Computed values

[AM05] C1 Ti2 [No. 141], Ga substitutional on Ti (Ga_Ti), 1 in 16 (remark: doubtful: it includes the strain energy of another functional's geometry): substitutional energy = 2.07 eV